W on In's site next to interstitial F in InGaZnO4 (space group P2/m) (Ga and Zn ordered in rows, charge +1, spin 1/2, on the In site with 6 O at a mean 2.19 Å, about Cs symmetry, nucleus: Zn with 4 O at 1.96 to 2.05 Å, 3.52 Å from the atom with the most spin, mean of 2 alike) was studied in DFT-HSE06 (remark: sensitive to the k-mesh; the isotropic part lacks core polarization), where its ⁶⁷Zn isotropic hyperfine interaction A_iso equals 1.81 MHz and its Zn-67 anisotropic HFCC A_dip (A∥ = A_iso + 2A_dip) equals 0.14 MHz. Fe on Ga's site next to Zn on Ga's site in wurtzite GaN (space group P63mc) (charge -1, spin 5/2, about Cs symmetry, nucleus: Zn with 4 N at 2.02 to 2.03 Å, part of the defect, 3.17 Å from the atom with the most spin) was studied in PBEsol on HSE06 geometries (remark: the isotropic part lacks core polarization), where its ⁶⁷Zn isotropic hyperfine interaction A_iso equals 1.59 MHz and its Zn-67 anisotropic HFCC A_dip (A∥ = A_iso + 2A_dip) equals 0.50 MHz. Ag on Zn's site next to Al on Zn's site in wurtzite ZnO (space group P63mc) (charge +1, spin 1/2, about C1 symmetry, nucleus: Zn with 4 O at 1.95 to 2.03 Å, 3.35 Å from the atom with the most spin) was studied in DD-PBE0 on HSE06 geometries (remark: the isotropic part lacks core polarization), where its ⁶⁷Zn isotropic hyperfine interaction A_iso equals -7.96 MHz and its Zn-67 anisotropic HFCC A_dip (A∥ = A_iso + 2A_dip) equals -0.99 MHz. The complex formed by Zn at the Al position and Zn at the Al position in α-Al₂O₃ (space group R3̄c) (charge +1, spin 3/2, about C1 symmetry, nucleus: Zn with 6 O at 1.92 to 2.14 Å, part of the defect, 2.05 Å from the atom with the most spin) was studied in PBEsol on HSE06 geometries (remark: the ground state is unsure; the isotropic part lacks core polarization), where its ⁶⁷Zn isotropic hyperfine interaction A_iso equals -15.7 MHz and its Zn-67 anisotropic HFCC A_dip (A∥ = A_iso + 2A_dip) equals 1.96 MHz. The complex formed by Si at the As position and Zn at the Ga position in ZB GaAs (charge -1, spin 1/2, about C3v symmetry, nucleus: Zn with 3 As at 2.43 Å and 1 Si at 2.55 Å, part of the defect, 2.55 Å from the atom with the most spin) was studied in DD-PBE0 on HSE06 geometries (remark: the isotropic part lacks core polarization), where its ⁶⁷Zn isotropic hyperfine interaction A_iso equals 1.65 MHz and its Zn-67 anisotropic HFCC A_dip (A∥ = A_iso + 2A_dip) equals 9.47 MHz.